[DFT (r2SCAN)] AlCsF4H4O2 (C2/c), neutral Al self-interstitial, 24-atom simulation cell (remark: doubtful: differences from other cells or methods may come from unequal k-meshes, smearings or other settings): largest local spin magnetic moment μ_spin = 0.071 Bohr magnetons
[hybrid DFT (HSE06)] RbTiSe2, (001) film, about 8 Å thick (on the ordered crystal's own axes), with S for the outermost Se: largest local spin magnetic moment μ_spin = 0.769 Bohr magnetons
[vdW-DF2] AlCr5 (Cmmm) (remark: doubtful: the moment doesn't fit the electron count, so bands are partly filled on this k-mesh): largest local spin magnetic moment μ_spin = 1.871 Bohr magnetons
[r2SCAN+rVV10] BaSrNiMoO6 (F-43m): largest local spin magnetic moment μ_spin = 1.678 Bohr magnetons
[DFT (r2SCAN)] GaTaO4 (gallium tantalate) (I4_1md), W at the Ta position, on 1 of 8 sublattice sites (remark: doubtful: the result may have an error that comes from the set-up or the analysis): largest local spin magnetic moment μ_spin = 0.508 Bohr magnetons
[hybrid DFT (HSE06)] CrF6Rb3 (Fm-3m): largest local spin magnetic moment μ_spin = 2.581 Bohr magnetons
[HSEsol] BaMnF4 (barium manganese fluoride) (Cmc2_1), (010) face, 22.6 Å thick layer (remark: not the ground state): largest local spin magnetic moment μ_spin = 4.419 Bohr magnetons
[DFT (r2SCAN)] Be12Cd4Zn8Te23Br (P3m1) (remark: doubtful: the moment doesn't fit the electron count, so bands are partly filled on this k-mesh): largest local spin magnetic moment μ_spin = 0.042 Bohr magnetons
[hybrid DFT (HSE06)] In2VO5 (Cmcm), (001) surface, 15.4 Å film: largest local spin magnetic moment μ_spin = 0.858 Bohr magnetons
[r2SCAN+rVV10] O12V6W(11-20) slab (R-3), 8.9 Å thick layer: largest local spin magnetic moment μ_spin = 1.714 Bohr magnetons
[DFT (LDA)] CrInS3, 2D sheet: largest local spin magnetic moment μ_spin = 3.261 Bohr magnetons
[DFT (r2SCAN)] NiV2O6 (nickel metavanadate) (Amm2): largest local spin magnetic moment μ_spin = 1.644 Bohr magnetons
[hybrid DFT (HSE06)] Al2Co2Ni3(100) slab (C2/m), 7.5 Å thick layer (remark: doubtful: the cells may be in different spin or electronic states, so their differences needn't come from the stated change): largest local spin magnetic moment μ_spin = 2.076 Bohr magnetons
[LDA+U] CmO2(311) slab (Fm-3m), 9.7 Å thick layer: largest local spin magnetic moment μ_spin = 6.078 Bohr magnetons
[TM] CoB2O4 (cobalt metaborate) (C2/c) (remark: not the ground state): largest local spin magnetic moment μ_spin = 2.621 Bohr magnetons
[DFT-PBEsol] BaCrF8Sr2(110) slab (P-1), 10.6 Å thick layer: largest local spin magnetic moment μ_spin = 3.168 Bohr magnetons